Simulation summary

| compound | system | theory | normal kinetic energy of SiH₂ at 8.22 fs [eV] | normal kinetic energy of SiH₂ at 17.37 fs [eV] | normal kinetic energy of SiH₂ at 28.11 fs [eV] | normal kinetic energy of SiH₂ at 42.12 fs [eV] | normal kinetic energy of SiH₂ at 65.56 fs [eV] |
|---|---|---|---|---|---|---|---|
| Si(110)–H (one H per top Si atom) modified by 1.6 nm⁻² of added H | recoil ejection of SiH2 from the surface, 6.839 eV center-of-mass recoil of SiH₂ along the outward normal, with its Si atom 1.30 Å below the highest atom and 2 Si-Si bonds to the substrate, cell area 1.25 nm², T = 0 K, one trajectory | r2SCAN molecular dynamics | 6.02 | 4.27 | 2.49 | 1.12 | 0.54 |